When KO2Cl (C2/c) is calculated with DFT (PBEsol), the electron effective mass is 1.88 m_0.
We ran optB88-vdW on Ta3Ir6CuAu2 (Immm) and found that its calculated E$_g$ is 0.00 eV.